Crystal	Case	Method	Remark	Smallest bonded Ti–Cl distance [Å]	Maximum bond distance r$_{max}$(Ti–Cl) [Å]	Interatomic distance of the Ti-N bond (adsorbate to substrate) [Å]	Length of the Ti–Ti bond to the surface [Å]	Vertical distance above the highest heavy atom of the adsorbate-free surface [Å]
TiN(100) (clean surface)	Ti atom (in Cl3Ti; bonded to 3 Cl, and to N and Ti of the surface) of the adsorbed product of the step TiCl4 → TiCl3* + Cl*, adsorption density 0.86 nm⁻²	r2SCAN+rVV10	not fully relaxed in its magnetic state; the product may have lower forms	2.29	2.31	1.96	2.72	2.0